Calculated properties

A neutral nickel vacancy defect (v_{Ni}) in LaNi3 (space group R-3m, no. 166) (site 6c at 0 0 0.33, Ni-rich) was studied in r2SCAN, where its unrelaxed formation energy equals 0.94 eV and its change of net moment equals -0.8 μB.
Within r2SCAN, a neutral cobalt vacancy defect (v_{Co}) in Zr5CoPb3 (space group P6_3/mcm, no. 193) (Co-rich) is found to have a unrelaxed formation energy of 0.65 eV and a change of net moment of -0.2 μB.
A neutral gold vacancy defect (v_{Au}) in γ2-AuZn3 (site 2a at 0 0 0, Au-rich) was studied in r2SCAN, where its unrelaxed formation energy equals 1.68 eV.
Within r2SCAN, a neutral sodium vacancy defect (v_{Na}) in monoclinic sodium dodecahydrododecaborate (Na-rich) is found to have a unrelaxed formation energy of 5.20 eV and a change of net moment of 1 μB.
A neutral rubidium vacancy defect (v_{Rb}) in Rb3Ti3P7S25 (space group P6_3, no. 173) (Rb-rich) was studied in r2SCAN+rVV10, where its unrelaxed formation energy equals 4.66 eV.
A neutral O vacancy in BaNb4O6 (space group P4/mmm) (site 1c at 0.5 0.5 0, O-rich) was studied in r2SCAN, where its unrelaxed formation energy equals 5.72 eV and its change of net moment equals 0.0 μB.
Within r2SCAN, a neutral silicon vacancy defect (v_{Si}) in beta-silicon nitride (Si-rich) is found to have a unrelaxed formation energy of 12.48 eV and a change of net moment of 4 μB.
A neutral terbium vacancy defect (v_{Tb}) in alpha-terbium sesquisulfide (site 4c at 0.01 0.25 0.19, Tb-rich) was studied in r2SCAN, where its unrelaxed formation energy equals 9.35 eV.
A neutral Al vacancy in GdAlO3 perovskite (space group Pnma) (Al-rich) was studied in r2SCAN, where its unrelaxed formation energy equals 14.33 eV and its change of net moment equals 1 μB.
A neutral oxygen vacancy defect (v_{O}) in tantalum dioxide (space group I4_1/a, no. 88) (site 16f at 0.1 0.4 0.01, O-rich) was studied in r2SCAN, where its unrelaxed formation energy equals 6.84 eV and its change of net moment equals 0.0 μB.
Within r2SCAN, a neutral barium vacancy defect (v_{Ba}) in α-BaZn2As2 (space group Pnma, no. 62) (Ba-rich) is found to have a unrelaxed formation energy of 4.05 eV and a change of net moment of 0.0 μB.
Within r2SCAN, a neutral silicon vacancy defect (v_{Si}) in BaMgSi (space group P4/nmm, no. 129) (Si-rich) is found to have a unrelaxed formation energy of 2.38 eV.
Within r2SCAN, a neutral Mo vacancy in MoIr3 (space group P63/mmc) (Mo-rich) is found to have a unrelaxed formation energy of 2.57 eV and a change of net moment of 0.0 μB.
Within r2SCAN, a neutral manganese vacancy defect (v_{Mn}) in Tc2MnBe16 (space group R3m, no. 160) (Mn-rich) is found to have a unrelaxed formation energy of 1.74 eV and a change of net moment of 2.4 μB.
Within r2SCAN, a neutral calcium vacancy defect (v_{Ca}) in Ca3Ga2Si3O12 garnet (Ca-rich) is found to have a unrelaxed formation energy of 11.34 eV and a change of net moment of 2 μB.
A neutral boron vacancy defect (v_{B}) in Pd2B (space group Pnnm, no. 58) (B-rich) was studied in r2SCAN, where its unrelaxed formation energy equals 0.70 eV and its change of net moment equals 0.0 μB.